Compound & Symmetry & Case & Functional & Remark & Result \\
\hline
Ir(111) with a quarter monolayer of O adsorbed at fcc hollows in a (2×2) pattern & - & W atom (bonded to 5 Cl, and to O of the surface) of intact adsorbed WCl5, coverage 0.98 per nm² & r2SCAN on r2SCAN+rVV10 geometries & a bond of the surface opens & Bader charge of W (ground state) 2.45 e; Bader charge of W (with the core hole, counting its charge) 2.02 e; adsorbate's gain of Bader electrons with the core hole (which overstates the charge transfer) 1.19 \\
S at the Σ27 (115)[1-10] symmetric tilt grain boundary in fcc Cu & - & substituting for Cu, 3.01 solute atoms per nm² & LAK + Landauer transport & the same calculation in r2SCAN missed its lab check on pure metals' clean boundaries; may depend on the cell's size; the solute changed the boundary's structure; may not be converged & specific resistance added to the clean boundary's 0.264 fΩ m²; specific resistance 0.388 fΩ m²; mean electron reflection probability 30.4 %; Landauer conductance per area 0.7839 ×10¹⁵ S/m² \\
Ruddlesden-Popper Sr3Ti2O7 & - & (001) film at +2% biaxial strain, space group Fmm2, the ideal Ruddlesden-Popper cell's axes a ≤ b, single domain at 0 K and fixed strain & r2SCAN+rVV10 with PBEsol's Born charges and ε∞ & this method missed its lab check; functionals give different space groups; the cell is polar, so this may be a frozen ferroelectric's response & mean static permittivity 97.8; static permittivity normal to the film 23.6; static permittivity along a 135; static permittivity along b 135; static permittivity along c 23.6 \\
La-substituted Pbca Hf0.5Zr0.5O2 (antipolar orthorhombic), La/(all cations) = 6.25%, compensating O vacancy site fraction = 1.56% & - & clamped to the polar phase's (111) plane at -3% biaxial strain, in its own lowest orientation, one quasi-random Hf15Zr15La2O63 cell & r2SCAN+rVV10 & - & volume per cation site 32.76 Å³; mean in-plane stress (positive if tensile) -12.8 GPa \\
otherwise H-covered 4H-SiC(000-1) with bilayer steps & - & reaction F* + H* → HF(g) (recombinative desorption) at an atom of a step's edge and the lower terrace's nearest (Si-F and C-H), 2.62 nm² cell & RPBE//r2SCAN+rVV10 & not checked against measurements; a state with two lone dangling bonds may have a lower, spin-polarized form & reaction energy (to the separated products) 4.45 eV; reaction energy (to the adsorbed products, before desorption) 4.50 eV; desorption energy of the gaseous product -0.05 eV \\
reaction Si3H8* → SiH3SiHSiH3* + H* on Ru/Si-terminated CsCl-type RuSi(110) precovered with 1.2 dmbd per nm² & - & 1.7 nm² cell, dmbd: 2,3-dimethylbutadiene & r2SCAN+rVV10//rev-vdW-DF2 & the same calculation in rev-vdW-DF2 missed its lab check on clean surfaces' barriers; a bond is so stretched that an adsorbate may be little more than its pieces; an adsorbed state may be short-lived; the surface itself rearranges & reverse activation barrier from the separately adsorbed products 0.20 eV \\
gas-phase reaction HfCl4 + SiH3NHSiH3 → Hf(N(SiH3)2)Cl3 + HCl & - & second reactant: a molecular model of an imide bridge; surface modeled: silicon nitride & transition-state theory with Eckart tunneling on r2SCAN-D4//ωB97X-D3(BJ) & not checked against measurements; another of the model's groups binds in the highest saddle, which may lie too low & log10 of the rate constant in cm³ molecule⁻¹ s⁻¹ (100 °C, high-pressure limit) -23.7; log10 of the rate constant in cm³ molecule⁻¹ s⁻¹ (200 °C, high-pressure limit) -21.8; log10 of the rate constant in cm³ molecule⁻¹ s⁻¹ (300 °C, high-pressure limit) -20.6; log10 of the rate constant in cm³ molecule⁻¹ s⁻¹ (400 °C, high-pressure limit) -19.7 \\
polar orthorhombic (Pca21) ZrO2 with Ti on 6.25% of the cation sites & - & (111) film at +1% biaxial strain, one quasi-random Zr30Ti2O64 cell, uniform polarization reversal through the tetragonal structure & r2SCAN+rVV10 & this method missed its lab check; real films switch at far lower fields & intrinsic coercive field from the path's steepest slope (forward) 7.5 MV/cm; intrinsic coercive field from the path's steepest slope (backward) 10.2 MV/cm \\
vanadium on Mo's site beside O on S's site in free-standing monolayer 2H-MoS2 & - & - & r2SCAN+rVV10 & - & most stable charge with Fermi level in mid gap -1 e \\
unsupported 6-cation-layer (001) slab cleaved from ferroelectric o-HfO2 (Pca21) & - & polar axis c, with 1 × (O replaced by NH) on each face per 26 Å² cell, faces named by its polarization as cut & r2SCAN+rVV10 & not checked against measurements; the film left that phase as it relaxed, and what it became depends on the search; sensitive to the arrangement of H & vacuum level at the polarization's positive face minus that at its negative face 0.00 eV \\
HBr* → Br* + H* on Br-precovered Mo(110) (3.6 Br atoms/nm²) & - & 1.12 nm² cell & harmonic transition-state theory on optB88-vdW//rev-vdW-DF2 & the same calculation in rev-vdW-DF2 missed its lab check on clean surfaces' barriers; any barrier to entering the layer is left out; the saddle is mainly another motion than the bond's breaking & log10 of the reaction probability per collision from the gas (300 °C, if the layer doesn't block it) 0.0 \\
amorphous SiO2 with 4.1 OH per nm² & - & reaction O-H* + BuCN → O-(BuCN·H)* (BuCN = pentanenitrile), 1.45 nm² cell & HSE06-D3(BJ)//r2SCAN+rVV10 & r2SCAN+rVV10 missed its lab check on barriers; a lower path may exist; one patch of a glass that a learned potential made; the slab has a lower form & activation barrier (from the adsorbed state) 2.05 eV; transition-state energy (relative to the separated reactants) 0.73 eV \\
reaction Mo(N(CH3)2)2(NH2)* + H* → Mo(N(CH3)2)(NH2)* + HN(CH3)2* on Mo/N-terminated β-Mo2N(001) & - & - & RPBE//rev-vdW-DF2 & this method puts whole depositions too far uphill & reaction energy (each species adsorbed separately) 0.06 eV \\
bare tungsten(110) & - & reaction Mo(PhEt)2 → C16H19Mo* + H* (by C-H scission; Mo(PhEt)2 = bis(ethylbenzene)molybdenum) at a full inhibitor layer of trimethoxy(propyl)silane (bound by Si(nPr)(OMe)3 → SiC5H13O2* + CH2O* + ½ H2; 2.0 per nm²), 1.48 nm² cell, gas at 10 Pa & transition-state theory on optB88-vdW//r2SCAN+rVV10 & not checked against measurements; the inhibitors move aside, over an unknown barrier; with estimated vibrations & Arrhenius activation energy of the reaction from the adsorbed state (250 °C) 2.03 eV; log10 of the rate constant of the reaction from the adsorbed state in s⁻¹ (250 °C) -7.9; log10 of the reverse rate constant in s⁻¹ (250 °C) 7.4; log10 of the reaction probability per collision (250 °C) -17.0 \\
clean TiN(100) slab & - & C atom (bonded to 3 H and Al) of intact adsorbed AlMe3, coverage 0.86 per nm² & PBEsol ΔSCF on r2SCAN+rVV10 geometries & not checked against measurements; the hole is probably overscreened in this small cell & core-level C 1s binding-energy shift (relative to C bonded to 3 H and Al in gaseous AlMe3, after adding the adsorbate-free surface's work function) -2.35 eV \\
bare Ru(0001) & - & surface Ru atom (bonded to 9 Ru, and to Cl of the adsorbate; level with the adsorbate-free surface's top heavy atom; one of 3 alike) beside the adsorbed product of the step HfCl4 → HfCl3* + Cl*, coverage 0.99 per nm² & r2SCAN ΔSCF on r2SCAN+rVV10 geometries & its lab check passed, but had no case like this; the product may have lower forms & core-level Ru 3d5/2 binding energy (from the Fermi level, calibrated to one measured line) 279.74 eV; core-level Ru 3d5/2 binding-energy shift (relative to the substrate's own line) -0.26 eV; initial-state part of the Ru 3d5/2 shift (relative to the substrate's own line) -0.19 eV; final-state (screening) part of the Ru 3d5/2 shift (relative to the substrate's own line) -0.07 eV \\
bare TiN(100) versus amorphous SiO2 with 4.1 OH per nm² & - & initial uptake of (2,4-dimethylpentadienyl)(ethylcyclopentadienyl)ruthenium after the inhibitor bis(dimethylamino)dimethylsilane (100 Pa; a layer with a one-molecule gap in each cell wherever it stays), precursor at 10 Pa & transition-state theory on optB88-vdW//r2SCAN+rVV10 (no better than guessing on published processes) & r2SCAN+rVV10 missed its lab check on sticking probabilities; first steps on ideal surfaces, not a film's selectivity; one patch of a glass that a learned potential made; the limits are for a further step that takes 1 s or no time; the slab has a lower form; this approach missed its lab check on selectivity; uptake on SiO2 is rough; uptake on TiN(100) is rough & lower limit of log10 of the uptake rate on TiN(100) over that on SiO2 (350 °C) -2.9; upper limit of log10 of the uptake rate on TiN(100) over that on SiO2 (350 °C) 0.6 \\
abstraction reaction CoCl2 + H → CoCl + HCl in the gas phase & - & - & ωB97M-V//ωB97X-D3(BJ) & this method missed its lab check on activation energies; the saddle lies below the separated products & activation enthalpy at 298 K (from separated reactants, triplet path) -101.3 kJ/mol \\
Si(100)-(2×1) with each dimer carrying NH2 on one atom and H on the other, NH2 always on the same side of the row & - & reaction N-H* + InMe3 → N-InMe2* + CH4 (first ligand exchange), 1.18 nm² cell & RPBE//r2SCAN+rVV10 & r2SCAN+rVV10 missed its lab check on barriers & activation barrier (from the adsorbed state) 0.92 eV; transition-state energy (relative to the separated reactants) 0.93 eV; reverse barrier (from the adsorbed products) 1.69 eV \\
c-AsB & - & Ge replacing B (Ge_{B}), charge +1, no free-carrier scattering, 1e20 defects/cm³, 300 K, relaxation-time approximation & PBEsol (partly with r2SCAN force constants) + T-matrix and Boltzmann transport & the same calculation in r2SCAN missed its lab check on dopants that give free carriers; from a small supercell, whose images affect the defect strongly & phonon frequency (below which 50% of the heat is carried) 4.7 THz; phonon mean free path (below which 50% of the heat is carried) 270 nm \\
one Al atom inserted into a silicon-rich a-SiN:H network containing 13% hydrogen & - & mean over cells' lowest sites & r2SCAN+rVV10 on r2SCAN geometries & not checked against measurements; the glass is a bond-switching model; a charge between them is left out, as it didn't stay on the guest; inside a band & transition level above valence band (+3/+1) -0.36 eV \\
am-InGaZnO4 & - & O atom (of a hydroxyl; neighbours Zn at 2.00 Å (which has 4 O), In at 2.17 Å (3 O); H at 0.976 Å; 0.98 Å from the defect) at interstitial H (charge -1; as a hydroxyl; nearest metals In at 2.6 Å, Zn at 2.6 Å, Ga at 2.7 Å, Ga at 2.8 Å and In at 3.0 Å) & HSE06 ΔSCF on r2SCAN geometries & a learned potential made the glass; metals trap two of the electrons, and in HSE06 such forms are almost never as stable as charge +1; includes a lasting rearrangement of the glass; without the cell's charged background, about 0.2 eV higher per unit of positive charge & core-level O 1s binding-energy shift (relative to its element's mean in the defect-free film) 0.23 eV \\
perovskite KNbO3 & - & (001) film at -3% biaxial strain, space group P4mm & DFT (LDA) & not checked against measurements & strain energy relative to the stress-free cell 109.1 meV per formula unit; mean in-plane stress (positive if tensile) -10.4 GPa \\
Mo5Si3 & I4/mcm & Si vacancy, site of multiplicity 8 and symmetry m.2m & r2SCAN + dilute-defect thermodynamics & this method missed its lab check on diffusion in compounds & effective (Arrhenius) formation energy at 300 °C (stoichiometric crystal) 2.12 eV; effective (Arrhenius) formation energy at 300 °C (0.2 at.% excess Mo) 1.41 eV; effective (Arrhenius) formation energy at 300 °C (0.2 at.% excess Si) 3.18 eV \\